- NaPt2S3 [P63mc], (10-13) surface: r2SCAN+rVV10 (remark: may be polar) γ_surf 0.8 J m⁻²
- InTlCs2As2 (1 1 0) [Ibam]: r2SCAN+rVV10 (remark: perhaps lowered by a distortion) γ_surf 0.3 J m⁻²
- K3CuSn2Si2 [Pmmn], (100) surface: r2SCAN γ_surf 0.4 J m⁻²
- Ga3GeSbAs2 (1 7 2) [Imm2]: r2SCAN γ_surf 0.7 J m⁻²